With HSE06, we obtain for Cu6Al6Si11P20Se4 in P1, #1 a formation energy of -0.43 eV per atom.

Calculations on the (010) surface of CsGaOCl2 in Pbcm with r²SCAN yield a surface energy of 0.07 J/m².

Calculations on KInSiTe4 in I222, #23 with r²SCAN yield a volume of 38.4 Å³ per atom.

Calculations on B2P2O7F2 in P-3, #147 with r²SCAN yield an electronic permittivity of 2.36, a lowest optical vibration at Γ of 128 cm⁻¹ and a highest vibration at Γ, with the longitudinal shift of 1429 cm⁻¹.

With r²SCAN, we obtain for the (110) facet of La3Ge4Si2N11 in P4bm, #100 a surface energy of 1.81 J/m².

Calculations on ZnBeTe2 in I-42d with HSE06 yield a formation energy of -0.55 eV per atom.

With HSE06, we obtain for SnTa4O11 in P2/c a calculated least direct gap of 3.27 eV, a density of 8.42 g/cm³ and an energy above competing phases of 4 meV/atom.

With r²SCAN, we obtain for Sr4TiMo3O12 in P4/mmm, #123 (wavelength: 633, thickness: 10) a least plasma energy over polarisations of 0.05 eV, a ratio of the second-greatest to the greatest of the three principal plasma energies of 1, a width of the clear window above the lowest plasmon of 0.27 eV, a reflectance at 633 nm of 67 %, a plasmonic quality −ε1/ε2 at 633 nm of 1.45 and a lightness L* of 72.

With r2SCAN's bands fitted to HSE06's (with spin-orbit coupling), we obtain for Ag3Sn4SiP6 in I-42m, #121 (temperature: 900, bands: hse06, carriers: electrons, doping: 19) a band gap of the bands used, in HSE06 with spin-orbit coupling of 0.67 eV.

Calculations on TaSiP in P4/nmm, #129 with r²SCAN yield a formation energy of -0.66 eV per atom.

With DD-r2SCANH with spin-orbit coupling, we obtain for ordered LiIn0.5Al0.5Si in I-42d, #122 an excess of the least direct gap over the band gap by DD-r2SCANH of 0.00 eV.

Calculations on Au3TaTe4 in P-43m, #215 (temperature: 300) with r2SCAN+rVV10 yield a lattice thermal conductivity along c at 300 K by the Boltzmann equation in r2SCAN of 1.81 W/(m K).

With r²SCAN, we obtain for Ta9W in P4/m, #83 a resistivity at 300 K of a square wire 8 nm wide in r2SCAN of 20.1 μΩ cm.

With r2SCAN, of the electrons alone, at long wavelengths, we obtain for ScAl2N3 in Cmc2_1, #36 a birefringence of 0.062 and a refractive index of 2.240.

Calculations on the (110) surface of NaCa2SbO in P4/mmm with r2SCAN+rVV10 yield a surface energy of 1.08 J/m².

With r2SCAN+rVV10, we obtain for Al6Sb4Te3 in Cc, #9 a magnetic moment of 0.00 μB per atom.

Calculations on the (103) facet of KHg2 in Imma, #74 with r²SCAN yield a surface energy of 0.30 J/m².

With r2SCAN+rVV10, we obtain for InAl4As5 in I-4 a magnetic moment of 0.00 μB per atom.

Calculations on Cs4GeTe4 in P-43n, #218 with r2SCAN+rVV10 yield a density of 4.26 g/cm³, an energy above competing phases of 9 meV/atom and a cohesive energy of 2.93 eV/atom.

Calculations on AgAl3As2Te2 in P-4m2 (temperature: 300) with r2SCAN+rVV10 yield a lattice thermal conductivity in its best direction at 300 K by the Boltzmann equation in r2SCAN of 3.65 W/(m K), a mean lattice thermal conductivity with one isotope of each element at 300 K by the Boltzmann equation in r2SCAN of 2.80 W/(m K), a share of the heat-carrying phonons' scattering that is by four-phonon collisions at 300 K by the Boltzmann equation in r2SCAN of 22.4 %, a free path beyond which half of the heat is carried at 300 K by the Boltzmann equation in r2SCAN of 15.7 nm, a lattice thermal conductivity along a at 300 K by the Boltzmann equation in r2SCAN of 3.65 W/(m K) and a lattice thermal conductivity along b at 300 K by the Boltzmann equation in r2SCAN of 3.65 W/(m K).

With HSE06, we obtain for InGaAl2Sb4 in I-4 a calculated least direct gap of 1.35 eV.

Calculations on GaAl7N8 in Cm with Boltzmann equation in r2SCAN yield a ratio of the best direction's lattice thermal conductivity to the worst's at 300 K by the Boltzmann equation in r2SCAN of 1.18, a lattice thermal conductivity in its worst direction at 300 K by the Boltzmann equation in r2SCAN of 124.82 W/(m K), a mean width of the phonons, as a share of their frequency, at 300 K by the Boltzmann equation in r2SCAN of 0.20 %, a mean lattice thermal conductivity at 300 K by the Boltzmann equation in r2SCAN of 139.12 W/(m K) and a mean lattice thermal conductivity in r2SCAN at 300 K in grains of 20 nm of 16.1 W/(m K).

With r²SCAN, we obtain for KBa3Bi2In2O12 in R-3m, #166 a calculated band gap of 0.00 eV.

Calculations on ScTiO3 in Cc with HSE06 yield a calculated least direct gap of 2.26 eV, a density of 4.20 g/cm³ and an energy above competing phases of 33 meV/atom.